First-principles data

Within r2SCAN, averaged at 300 K, over all directions, TiBa₃O₅ (space group I4/mcm, tetragonal) is found to have a direction-averaged hole mass of 1.45 m0.

Within r2SCAN+rVV10, averaged at 300 K, potassium aluminum molybdate (KAlMo₂O₈) (space group P3̄m1, trigonal) is found to have a direction-averaged hole mass of 2.93 m0.

Within r2SCAN, averaged at 300 K, over all directions, TiGeO3 (space group R-3) is found to have a direction-averaged hole mass of 0.61 m0.

Ho₄O₄S₃ (space group Amm2, orthorhombic) was studied in r2SCAN+rVV10, without spin-orbit coupling, averaged at 300 K, over all directions, where its direction-averaged hole mass equals 0.89 m0.

paraelectric LiNbO3 (space group R-3c) was studied in r2SCAN+rVV10, averaged at 300 K, where its direction-averaged hole mass equals 2.61 m0.

Within r2SCAN+rVV10, without spin-orbit coupling, averaged at 300 K, over all directions, B4 magnesium sulphide is found to have a direction-averaged hole mass of 1.26 m0.

Within r2SCAN+rVV10, averaged at 300 K, Cs2Zn3SnP4 (space group Cm) is found to have a direction-averaged hole mass of 0.46 m0.

cadmium orthostannate (Cd₂SnO₄) (space group Pbam, orthorhombic) was studied in r2SCAN+rVV10, averaged at 300 K, where its direction-averaged hole mass equals 2.79 m0.

Ga3AlO6 (space group R-3) was studied in r2SCAN+rVV10, averaged at 300 K, where its direction-averaged hole mass equals 2.29 m0.

Within r2SCAN, averaged at 300 K, over all directions, AlGaAg₂O₄ (space group P3̄m1, trigonal) is found to have a direction-averaged hole mass of 2.13 m0.

CeSrN₂ (space group R3̄m, rhombohedral) was studied in r2SCAN+rVV10, without spin-orbit coupling, averaged at 300 K, over all directions, where its direction-averaged hole mass equals 1.06 m0.

NbCuO₃ (space group C2/m, monoclinic) was studied in r2SCAN, averaged at 300 K, over all directions, where its direction-averaged hole mass equals 15.76 m0.